With r²SCAN, we obtain for GaZn₃YBaO₇ [P6₃mc] a field gradient Vzz (Ba) of -2.31 ×10²¹ V/m², a field gradient's asymmetry (Ba) of 0.00, a quadrupole coupling size (Ba) of 13.2 MHz, a highest NQR line (Ba) of 6.60 MHz, a field gradient Vzz (Y) of 0.164 ×10²¹ V/m² and a field gradient's asymmetry (Y) of 0.00.